Calculated properties

Crystal & System & Functional & Closest Ta-Cu separation at the solute atom [Å] & Bader charge of the Ta solute [e] & Voronoi polyhedral volume of the Ta solute atom [Å3] \\
\hline
Ta at the Σ17 (410)[001] symmetric tilt grain boundary in fcc Cu & most stable site, one solute atom per 0.79 nm² & r²SCAN & 2.66 & 1.27 & 15.0 \\